Computed values

amorphous oxide with a metal composition of In:Ga:Zn = 1:2:1, O atom (neighbours Ga at 1.84 Å (which has 5 O), Ga at 1.85 Å (4 O), Zn at 2.16 Å (5 O), Zn at 2.44 Å (5 O)), defect-free, quenched sample 1, 1 eV broadening, energy scale calibrated to ZnO's measured peak by r²SCAN with half a core hole (remark: such values missed their lab check; a learned potential made the glass) => onset of the O K-edge absorption (where the cross-section reaches 0.25 Mb) 532.78 eV, centroid of the O K-edge absorption (over 528 to 548 eV) 538.93 eV, peak energy of the O K-edge absorption (the only peak) 535.9 eV
Ge(110) surface with all other sites capped by H, band of the bend of GeH bonded to three Ge (4 modes per cell) at the reacting site after the step SiH2Cl2(g) → SiHCl2* + H* (at two bonded surface atoms (bare Ge and bare Ge)), 1.4 nm² cell by r²SCAN+rVV10 (remark: the product may have lower forms) => harmonic wavenumber of the band's lowest mode 563 cm-1, harmonic wavenumber of the band's highest mode 586 cm-1